{"formula": "2H-MoS2", "case": "pair made of a P substitutional on S and a Re substitutional on Mo, 2H polytype, at the measured lattice, charge 0, atom: P with 1 Re at 2.42 Å, 2 Mo at 2.44 Å and 2 S at 3.13 Å, part of the defect", "xc": "r²SCAN ΔSCF", "remark": "such values missed their lab check, which had only other elements", "P 2p core-level binding energy shift relative to substitutional P on the S site in charge state -1 [eV]": 0.69, "P 2p initial-state CLS vs. P_S (q = -1) [eV]": 0.65, "final-state contribution to the P 2p core-level shift relative to P on the S site in charge state -1 [eV]": 0.04}
{"formula": "Ge", "case": "pair made of Bi at a substitutional site and P at a substitutional site, at the measured lattice, charge 0, atom: P with 3 Ge at 2.36 Å, part of the defect", "xc": "r²SCAN ΔSCF", "remark": "such values missed their lab check, which had only other elements; one k-point can split like atoms by about 0.3 eV", "P 2p core-level binding energy shift relative to substitutional P on the Ge site in charge state +1 [eV]": -1.37, "P 2p initial-state CLS vs. P_Ge (q = +1) [eV]": -1.29, "final-state contribution to the P 2p core-level shift relative to P on the Ge site in charge state +1 [eV]": -0.08}
{"formula": "zircon-type ZrSiO4", "case": "pair made of a La substitutional on Zr and a P substitutional on Si, charge -2, atom: P with 3 O at 1.56 to 1.58 Å and 1 Si at 2.30 Å, part of the defect", "xc": "HSE06 ΔSCF on r²SCAN geometries", "remark": "such values missed their lab check, which had only other elements", "P 2p core-level binding energy shift relative to substitutional P on the Si site in charge state +1 [eV]": -3.04}